HISS gives As on Hf's site in monoclinic HfO2 in P21/c (net spin 1 μB at charge -2 and 0 μB at charge -3) (remark: one charge is never the lowest (negative U); the same atoms are lower as another defect; such values missed their lab check) a Franck–Condon energy E_FC in final charge state -2, from the ground-state geometry of initial charge state -3 of 1.36 eV, a S_HR in charge state -2, from the geometry of charge state -3 of 45, a ħω_eff, charge state q = -2, along the -2/-3 configuration coordinate of 26 meV, a Franck–Condon energy E_FC in final charge state -3, from the ground-state geometry of initial charge state -2 of 1.34 eV, a S_HR in charge state -3, from the geometry of charge state -2 of 40 and a ħω_eff, charge state q = -3, along the -2/-3 configuration coordinate of 29 meV. LAK on r²SCAN geometries gives a Zn atom (bonded to 3 O; to 4 O without the defect; 3.76 Å from the defect) at interstitial H (charge -1; as a hydroxyl; nearest metals Ga at 2.3 Å, In at 2.7 Å, In at 2.7 Å, Zn at 3.1 Å and In at 3.2 Å) in non-crystalline In–Ga–Zn oxide with [In]:[Ga]:[Zn] = 3:1:2 (remark: such values missed their lab check; a learned potential made the glass; metals trap two of the electrons, and in HSE06 such forms are almost never as stable as charge +1; includes a lasting rearrangement of the glass) a ⁶⁷Zn quadrupole coupling constant (C_Q) of 15.9 MHz. r²SCAN+rVV10 predicts that one Ne atom in hydrogen-free a-SiOC containing 9 at.% carbon (Si42C10O64 cell) (bottleneck geometry for a single cell: centre to nearest atom of the empty glass 2.28 Å, ring composition 7 Si and 7 O, shortest guest–glass separation Ne···O 2.43 Å) (remark: not checked against measurements; the glass is a bond-switching model) has an energy barrier for permeation from the gas phase to the highest saddle point on the most favourable path through the glass of 0.19 eV, a migration energy E_m (deepest site to the peak of the lowest-barrier path across the glass) of 0.33 eV and a zero-point contribution to the permeation barrier of 0.02 eV. r²SCAN + a Boltzmann size-effect model gives tetragonal Ni2HfSi2 in I4/mmm, #139 ((101)-oriented single crystal, current direction [010], completely diffuse boundary scattering at the surfaces) (remark: not checked against measurements; its bulk resistivity comes from a calculation that missed its lab check) a line resistivity at 295 K (5 nm CD, aspect ratio 1) of 45.4 uOhm cm, a line resistivity at 295 K (10 nm CD, aspect ratio 1) of 29.9 uOhm cm and a line resistivity at 295 K (20 nm CD, aspect ratio 1) of 22.3 uOhm cm.